Simulation summary

According to ωB97X-D3(BJ), gaseous Hf(OSi(CH3)(OSiH3)2)I3 has a dipole moment of 1.70 D.
At the r2SCAN ΔSCF on r2SCAN+rVV10 geometries level, a surface Hf atom (bonded to 6 O, and to F of the adsorbate; 1.6 Å below the adsorbate-free surface's top heavy atom; one of 2 alike) beside intact adsorbed MoF6 on hydroxyl-covered monoclinic HfO2(-111) with OH densities of 2.3 nm⁻² (terminal) and 2.3 nm⁻² (bridging) (at a coverage of 0.76/nm²) (remark: its lab check passed, but had no case like this; partly dissociated, with a bond stretched by over 18%; its calibration, in a metal, may not carry over; less sure for a transition metal in a compound) shows a core-level Hf 4f7/2 binding energy (from the vacuum level of the adsorbate-free surface, calibrated to one measured line) of 21.60 eV.
According to DD-PBE0, the Cl_O defect in amorphous InGaZnO4 with a low mass density of 5.24 g cm⁻³ (site-averaged, E_F at the CBM, relative to ½Cl2 and ½O2) (remark: a learned potential made the glass; not checked against measurements; some of its traps are shallow in r2SCAN, and may ionise in a larger cell) has a formation energy (charge -1) of 2.05 eV.
At the r2SCAN-D4//ωB97X-D3(BJ) level, SH⁻ formation from B(SH)3 by gas-phase DEA with loss of neutral B(SH)2 (remark: not checked against measurements) shows a thermochemical threshold energy at 0 K of 1.88 eV.
At the DFT-r2SCAN level, a symmetric Σ29 (730) [001] tilt boundary in fcc iridium (remark: not checked against measurements) shows a work of separation of 4.82 J/m².
At the r2SCAN+rVV10 level, HF adsorbed on β-Si3N4(0001) carrying 6.0 Cl atoms and 6.0 NH groups per square nanometre (molecular adsorbate, areal density 0.67 nm⁻²) (remark: not checked against measurements; at best metastable, as a reacted form is lower in r2SCAN+rVV10) shows an adsorption energy (negative if bound) of -0.19 eV.
According to r2SCAN+rVV10, a full inhibitor layer of pivalic acid (bound by tBuCOOH + OH* → C5H9O2* + H2O) on amorphous Al2O3 with 7.2×10¹⁴ OH/cm² (1.11 nm² supercell, coverage of 3.6 molecules/nm²) (remark: this method missed its lab check on layers' densities and losses; one patch of a glass that a learned potential made; the slab has a lower form) has a mean reaction energy per molecule of -0.58 eV and a reaction energy of putting back the most weakly held molecule of -0.17 eV.
According to transition-state theory on optB88-vdW//r2SCAN+rVV10, the reaction [CHO2]* + MoO2Cl2 → Cl* + [CHO2]MoO2Cl at a full inhibitor layer of HCOOH (bound by HCOOH + OH* → CHO2* + H2O; 4.1 per nm²), less one molecule per cell, on amorphous SiO2 with 4.1×10¹⁴ OH/cm² (1.45 nm² periodic slab, gas held at 10 Pa) (remark: not checked against measurements; one patch of a glass that a learned potential made; the slab has a lower form; with estimated vibrations) has a log10 of the rate constant of the reaction from the adsorbed state in s⁻¹ (400 °C) of 0.4.
According to rev-vdW-DF2, Ti(CH3CH(CH3)O)3(CH3C(CH3)O) adsorbed on Si-terminated C49-TiSi2(021) (axes a < c < b) (remark: this method missed its lab check) has a formation energy (against Ti(s), CH4(g), H2O(g) and H2(g)) of 2.42 eV.
At the PBEsol ΔSCF on r2SCAN geometries level, an Al substitutional on Sn next to a Nb substitutional on Sn in rutile O2Sn [P42/mnm, no. 136] (charge 0, atom: O with 1 Nb at 1.93 Å, 1 Al at 2.09 Å and 1 Sn at 2.11 Å, 1.9 Å from the defect) (remark: such values missed their lab check) shows a core-level O 1s binding-energy shift (relative to the perfect crystal) of 0.02 eV.
According to HSE06 on r2SCAN+rVV10 geometries, a free-standing (001) film of 8 cation layers cut from anatase (I41/amd) TiO2 (bare) (remark: not checked against measurements; the k-mesh can miss a band edge) has an electron affinity (from the bulk band edge, mean of both faces) of 4.26 eV.
At the r2SCAN+rVV10 level, the etch step *Ti + *OH + HBr(g) → *Ti-Br + H2O(g) (HBr turning OH into H2O, with its Br going to Ti; once the site has reacted with 1 HBr) on tetragonal SrTiO3(001) (clean, TiO2-terminated) (simulation cell with a 1.21 nm² cross-section parallel to the surface) (remark: the reference surface relaxed to a lower form) shows a zero-point correction to the activation barrier (from the adsorbed state) of 0.03 eV, a zero-point correction to the transition-state energy (relative to the separated reactants) of 0.03 eV and a zero-point correction to the reaction energy (from the separated reactants to the separated products) of 0.05 eV.
According to HSE06 on r2SCAN+rVV10 geometries, the (11-20)-oriented 180° domain wall in MgSe with the wurtzite structure ((11-20) armchair IDB, ε_xx = ε_yy = +3% with z ∥ c) (remark: not checked against measurements) has a wall energy of 60.8 mJ/m² and a barrier for the whole wall to move one step of 66.8 mJ/m².
At the rev-vdW-DF2 level, adsorbed SiH3SiH2 on Mo(110) with preadsorbed (CH3)3CN at 2.9 per nm² (1.75 nm² of surface per periodic cell) (remark: an adsorbed state may be short-lived) shows a shortest bond from adsorbate Si to surface Mo of 2.49 Å, a shortest bond from adsorbate H to surface Mo of 1.84 Å, a longest Si-H bond length within the adsorbate of 1.73 Å and a Si-Si bond length within the adsorbate of 2.37 Å.
At the B3LYP-D4/C-PCM level, the first intermediate in the aqueous cleavage of the Sn-O bond of Sn(OH)3-OSn(OH)3 (a cluster model of SnO2) by H3PO4 (3 further explicit waters, etchant at 1 mol/L, a path on which the metal first binds the new group; at this point: with the bond whole and a new group other than water on the metal) shows a Sn-O distance (bond to the leaving group) of 2.174 Å.
At the transition-state theory on rev-vdW-DF2//r2SCAN+rVV10 level, the reaction N-H* + Hf(NEtMe)4 → N-Hf(NEtMe)3* + HNEtMe (first ligand exchange) on silicon (100)-(2×1) surface passivated with one NH2 and one H per dimer, NH2 groups in a line on one side of the dimer row (cell cross-section 1.18 nm² parallel to the surface) (remark: r2SCAN+rVV10 missed its lab check on barriers; crowded by its periodic images) shows a log10 of the rate constant of crossing the barrier in s⁻¹ (from the adsorbed state, 100 °C) of 8.8, a log10 of the rate constant of crossing the barrier in s⁻¹ (from the adsorbed state, 200 °C) of 9.6, a log10 of the rate constant of crossing the barrier in s⁻¹ (from the adsorbed state, 300 °C) of 10.1 and a log10 of the rate constant of crossing the barrier in s⁻¹ (from the adsorbed state, 400 °C) of 10.5.
At the ωB97M-V//ωB97X-D3(BJ) level, the polar dissociation of an isolated PbOF molecule to PbF⁺ and O⁻ by electron impact (remark: not checked against measurements) shows a thermochemical threshold energy at 0 K of 8.75 eV.
At the harmonic transition-state theory on RPBE//rev-vdW-DF2 level, CH3Cl_ad → CH3_ad + Cl_ad on PtSi (011) (Si-terminated, axes b < a < c) shows a log10 of the backward rate constant in s⁻¹ (300 °C, per site at unit coverages) of -15.2 and a log10 of the reaction probability per collision from the gas (300 °C) of -9.0.
According to r2SCAN-D4/SMD//B3LYP-D4, the aqueous reaction HCl + In(OH)2(NHInF(OH)(H2O))(H2O) → In(OH)2(NH2)(H2O) + InFCl(OH)(H2O) (undissociated molecules at 1 mol/L in pure water, no explicit solvent) (remark: checked against only a few measurements) has a Gibbs energy of reaction at 25 °C of -77.2 kJ/mol.
At the DFT-r2SCAN level, an ordered substitutional alloy with Sc occupying 1/6 of the Al sites in AlN [P63mc, no. 186] (hexagonal wurtzite, P31m-symmetric Al5ScN6 cell with no net charge, stretched along [0001], free of lateral and shear stress) shows a transverse strain (perpendicular to the load and to [2-1-10], at 1% tensile strain) of -0.2 %, a transverse strain (perpendicular to the load and to [2-1-10], at 2.5% tensile strain) of -0.6 %, a transverse strain (perpendicular to the load and to [2-1-10], at 5% tensile strain) of -1.0 %, a transverse strain (perpendicular to the load and to [2-1-10], at 7.5% tensile strain) of -1.4 %, a transverse strain (perpendicular to the load and to [2-1-10], at 10% tensile strain) of -1.7 % and a transverse strain (perpendicular to the load and to [2-1-10], at 12.5% tensile strain) of -2.0 %.
At the PBEsol on rescaled r2SCAN geometries level, the C-O interstitial pair in Cu [Fm-3m, no. 225] (pair at 2.75 Å in a cell of 108 lattice sites, bridged by 2 host atoms, 6 Cu in the first shell of C, 6 in that of O) (remark: not checked against measurements) shows a binding energy (positive if they attract) of -0.131 eV.
At the PBEsol on HSE06 geometries level, an O vacancy (charge 0; 3.5 Å into the amorphous SiO2 from the interface; nearest its centre are Si at 1.4 Å, Si at 1.6 Å and O at 2.3 Å) in a stack of (001)-oriented monoclinic HfO2 on amorphous SiO2 (remark: atoms' shifts narrowly missed their lab check; one small model of the interface) shows an initial-state Si 2p binding-energy shift caused by the defect (one atom 1.4 Å from the defect's centre) of -0.15 eV, an initial-state Si 2p binding-energy shift caused by the defect (one atom 1.6 Å from the defect's centre) of -0.14 eV, an initial-state O 1s binding-energy shift caused by the defect (one atom 2.3 Å from the defect's centre, the lower in value of 2 sorts there) of 0.02 eV, an initial-state O 1s binding-energy shift caused by the defect (one atom 2.3 Å from the defect's centre, the higher in value of 2 sorts there) of 0.23 eV, an initial-state O 1s binding-energy shift caused by the defect (one atom 2.5 Å from the defect's centre) of 0.00 eV and an initial-state O 1s binding-energy shift caused by the defect (one atom 2.6 Å from the defect's centre, the lower in value of 2 sorts there) of -0.04 eV.
At the HSE06 ΔSCF on r2SCAN+rVV10 geometries level, a C atom (bonded to 3 H and N; one of 6 alike) of gaseous tris(dimethylamido)(methyl)tin (SnMe(NMe2)3) (isolated molecule) shows a core-level C 1s binding energy (from the vacuum level, calibrated to one measured line) of 290.86 eV and a core-level C 1s binding-energy shift (relative to C bonded to 4 H in gaseous CH4) of 0.02 eV.
At the r2SCAN+rVV10 level, polar orthorhombic (Pca21) ZrO2 with Ti on 6.25% of the cation sites (Zr30Ti2O64 SQS (one configuration), (111) film strained biaxially by +3%, collective polarization reversal with role reversal of polar and spacer layers) (remark: not checked against measurements; the polar phase is strongly distorted) shows an energy of the reversed state relative to the start, with the dopants left in place of 0.0 meV per formula unit, a spontaneous polarization (half the charge switched along c) of 35.2 μC/cm² and a spontaneous polarization (normal to the film) of 19.9 μC/cm².